Simulation summary

HSE06 hybrid DFT gives neutral antisite phosphorus on the aluminum sublattice (next to 4 P) in Al₃In₄P₄As₃ in P1, No. 1 (cell size N_atoms = 28) a mean outward relaxation of the nearest neighbours around the defect of 0.037 angstrom and a largest atomic shift in the host crystal of 0.425 angstrom.

HSE06 hybrid DFT predicts that bismuth-site silver in rhombohedral bismuth ferrite in R3c, No. 161 (1/6 substitution) (remark: doubtful: it includes the strain energy of another functional's geometry) has a substitution energy E_sub of 5.02 eV.

GGA-PBEsol predicts that a neutral Sn vacancy in SnSi11 in C222 (48-atom cell) (remark: doubtful) has a total magnetization of the cell of 0.219 Bohr magnetons and a maximum local spin moment of 0.022 Bohr magnetons.

rev-vdW-DF2 predicts that Sb₂SSe₂ in R3̄m, No. 166 has a G_Hill of 24.28 GPa, a Young's modulus (Voigt–Reuss–Hill average) of 60.20 GPa, a c11 of 93.84 GPa, a c12 of 25.20 GPa, a c13 of 22.91 GPa and a c33 of 42.55 GPa.